Computed values

r²SCAN+rVV10 gives a Ca3AlAs3(001) slab in Pnma an adsorption energy of O by the try's functional of -0.35 eV.
r2SCAN meta-GGA gives a Na3CuNb2Sb2O12(001) slab in P-1 an adsorption energy of O by the try's functional of 3.25 eV.